First-principles data

Within r²SCAN molecular dynamics, one impact of a neutral 35 eV Ar atom on initially clean Si(100)-p(2×2) buckled-dimer surface with Cl at a coverage of 10.2 × 10¹⁴ cm⁻² (incident along the normal, aimed at a point 0.1 Å from the middle of the widest gap between the top atoms, on a line that passes 0.29 Å from Cl 1.1 Å below the top and 0.60 Å from Si 3.0 Å below the top, slab at 0 K, depths below the host's highest atom, negative above it) (remark: one trajectory, not a mean) is found to have a depth of the incident particle at 45.7 fs of 0.17 Å, a depth of the incident particle at 68.7 fs of 0.16 Å, a depth of the incident particle at 104.6 fs of -0.11 Å, a depth of the incident particle at 142.7 fs of -0.54 Å, a depth of the incident particle at 220.7 fs of -1.54 Å and a depth of the incident particle at 259.5 fs of -2.06 Å.